Calculated properties

r²SCAN+rVV10 predicts that Sn incorporated on the As sublattice in tricesium arsenide (space group P63cm) (substituted fraction x = 1/6) has a calculated energy separation between the highest filled and lowest empty states of 0.000 eV.
SOGGA predicts that a neutral Ga-on-Sb antisite (next to 4 Ga) in ordered Ga0.5Al0.5As0.5Sb0.5 (space group P3m1) (36 atoms per supercell) has a calculated energy separation between the highest filled and lowest empty states of 0.000 eV.
HISS predicts that Cl incorporated on the O sublattice in Rb3IrO4 (space group I4/mmm) (25% Cl substitution) has a calculated energy separation between the highest filled and lowest empty states of 3.290 eV, a total magnetic moment per cell of 1 Bohr magnetons and a largest single-site spin moment (m_max) of 0.443 Bohr magnetons.
PBEsol gives Ca3SiO (space group Imma) a calculated energy separation between the highest filled and lowest empty states of 0.017 eV.
M05-2X gives a neutral Mn-on-As antisite (site 2 of 2) in MnHfAs2O8 (space group I-4m2) (36 atoms per supercell) (remark: not the ground state) a calculated energy separation between the highest filled and lowest empty states of 5.009 eV, a total magnetic moment per cell of 17 Bohr magnetons and a largest single-site spin moment (m_max) of 4.621 Bohr magnetons.
HSE06 predicts that Sb incorporated on the Se sublattice (site 7 of 8) in ordered Mg0.375Cd0.25Zn0.375Se (space group Pm) (substituted fraction x = 1/16) has a calculated energy separation between the highest filled and lowest empty states of 0.000 eV.
HSE06 gives a neutral Ti vacancy (site 2 of 2) in HfTi2SiO8 (space group P2) (24-atom cell) a calculated energy separation between the highest filled and lowest empty states of 1.721 eV, a total magnetic moment per cell of 4 Bohr magnetons and a largest single-site spin moment (m_max) of 0.723 Bohr magnetons.
HSE06 gives Sb incorporated on the Te sublattice (site 2 of 3) in Mg3Cd2ZnTe6 (space group P-4m2) (substituted fraction x = 1/24) a calculated energy separation between the highest filled and lowest empty states of 0.000 eV.
PBEsol gives Ga substituting for Al in Ti4AlN3 (space group P63/mmc) (16.7% Ga) a calculated energy separation between the highest filled and lowest empty states of 0.000 eV.
DD-r²SCANH gives F incorporated on the N sublattice in copper(I) tetracyanoborate (space group P-43m) (substituted fraction x = 1/16) a calculated energy separation between the highest filled and lowest empty states of 4.619 eV.
r²SCAN gives a neutral Ti vacancy (site 1 of 4) in Ti4Pt4GeSi3 (space group R3m) (36-atom cell) a calculated energy separation between the highest filled and lowest empty states of 0.000 eV.
PBEsol gives Fe incorporated on the Ge sublattice (6-fold site) in monoclinic CaGe2O5 (substituted fraction x = 1/8) a calculated energy separation between the highest filled and lowest empty states of 0.625 eV.
rev-vdW-DF2 gives a neutral In self-interstitial in In3N2P (space group P1) (24 atoms per supercell) a calculated energy separation between the highest filled and lowest empty states of 0.000 eV.
rVV10 gives Bi incorporated on the As sublattice in diarsenic tritelluride (space group P-1) (substituted fraction x = 1/18) a calculated energy separation between the highest filled and lowest empty states of 0.121 eV.
vdW-DF3-opt2 gives Br incorporated on the Te sublattice (site 2 of 4) in ordered Cd0.625Hg0.375Se0.25Te0.75 (space group Pmm2) (substituted fraction x = 1/12) a calculated energy separation between the highest filled and lowest empty states of 0.000 eV.
HSE06 gives Ni incorporated on the B sublattice in boron nitride (space group F-43m) (substituted fraction x = 1/27) a calculated energy separation between the highest filled and lowest empty states of 2.268 eV, a total magnetic moment per cell of 3 Bohr magnetons and a largest single-site spin moment (m_max) of 1.805 Bohr magnetons.